Calculated properties

DFT (PBEsol) gives TaNbGe (space group I4mm) (on the lattice of TaNbSn) a ρ(300 K) of 35.8 micro-ohm cm.